[r2SCAN with semicore states] a-InGaZnO4 at a low density of 5.24 g/cm³, O atom (bonded to 2 In and 1 Zn at 1.97 to 2.06 Å), defect-free, quenched sample 2 (remark: such values missed their lab check; a learned potential made the glass): oxygen-17 quadrupolar coupling C_Q = 4.98 MHz